ωB97M-V/SMD//B3LYP-D4 with no outer waters run on [SbOF₂(OH)₃]2- in aqueous media, octahedral, S = 0 finished: Wiberg bond order from Sb to F = 0.40, Wiberg bond order from Sb to oxo = 0.93, lowest Wiberg bond order from Sb to hydroxide = 0.53, highest Wiberg bond order from Sb to hydroxide = 0.56